According to DFT-r2SCAN, W2CoNiP4 [P-3m1] has a B0 of 218 GPa. At the DFT-r2SCAN level, Rb2Ni2US4 [C2/m, no. 12] shows a local magnetic moment on Ni of 0.86 μB and a local magnetic moment on U of -1.90 μB.